According to r2SCAN meta-GGA, BaPr2FeS5 (I4/mcm) has an E_f of -2.00 eV per atom.
At the r2SCAN meta-GGA level, Zr2Ti2In (I4/mmm) shows an E_f of -0.12 eV per atom.
According to r2SCAN+U, PdCu5Y2Ba4O14 (Fmmm) has an E_f of -2.09 eV per atom.
At the r2SCAN+rVV10 level, C9H8MnO8 (P-1) shows an E_f of -0.80 eV per atom.
At the r2SCAN meta-GGA level, Ga3Mo2Zr4C3 (C2/c) shows an E_f of -0.68 eV per atom.
At the r2SCAN+U+rVV10 level, VCs2Br5 (I4mm) shows an E_f of -1.55 eV per atom.
According to r2SCAN meta-GGA, Na3PdCr2Se6 (C2/m) has an E_f of -0.93 eV per atom.
At the r2SCAN meta-GGA level, U3PaRb2O12 (R-3m) shows an E_f of -3.25 eV per atom.
At the r2SCAN meta-GGA level, MnSc3B7 (Cmcm) shows an E_f of -0.82 eV per atom.
At the r2SCAN meta-GGA level, Mn3YSi2 (C2/m) shows an E_f of -0.50 eV per atom.
According to r2SCAN meta-GGA, Co2Eu3H12 (P-3m1) has an E_f of -0.51 eV per atom.
According to r2SCAN meta-GGA, SnRh4Ti3 (Pmma) has an E_f of -0.76 eV per atom.
At the r2SCAN meta-GGA level, AgMg2Sr (Cmcm) shows an E_f of -0.20 eV per atom.
According to r2SCAN meta-GGA, ZrTiSnO6 (P42nm) has an E_f of -2.92 eV per atom.
According to r2SCAN meta-GGA, Sn6Fe4La (I-42m) has an E_f of -0.07 eV per atom.
According to r2SCAN+U, SrFeTe2O6 (C2/c) has an E_f of -1.64 eV per atom.
According to r2SCAN+rVV10, C9H14N4O3 (Pc) has an E_f of -0.20 eV per atom.
According to r2SCAN+rVV10, C2H5N2Cl (Cmc21) has an E_f of -0.26 eV per atom.
According to r2SCAN+U+rVV10, VAlCl6 (C2/c) has an E_f of -1.63 eV per atom.
According to r2SCAN+U+rVV10, Fe(CO3)(SO4) (P-1) has an E_f of -1.34 eV per atom.
According to r2SCAN meta-GGA, Ti4MgSe8 (R-3m) has an E_f of -1.33 eV per atom.
At the r2SCAN+U+rVV10 level, TiFr3Cl6 (C2/c) shows an E_f of -2.13 eV per atom.
According to r2SCAN meta-GGA, La6PtAg5 (Cmmm) has an E_f of -0.42 eV per atom.
At the r2SCAN meta-GGA level, RhZr6Se2 (P-62m) shows an E_f of -0.87 eV per atom.
At the r2SCAN meta-GGA level, ZrK2RbF7 (Cm) shows an E_f of -3.56 eV per atom.
According to r2SCAN meta-GGA, Sr9Pb3N2 (P-3m1) has an E_f of -0.77 eV per atom.
According to r2SCAN+rVV10, CaGe3Br8 (R-3m) has an E_f of -0.98 eV per atom.
According to r2SCAN meta-GGA, ZrB (R-3m) has an E_f of -0.76 eV per atom.
At the r2SCAN meta-GGA level, Y6GeS4 (Cmcm) shows an E_f of -1.87 eV per atom.
According to r2SCAN+U, Cr2KO4 (P2/m) has an E_f of -2.16 eV per atom.
At the r2SCAN+rVV10 level, RaHAt (P4/nmm) shows an E_f of -1.26 eV per atom.
At the r2SCAN meta-GGA level, Sr8Ga2Sn (C2/m) shows an E_f of -0.35 eV per atom.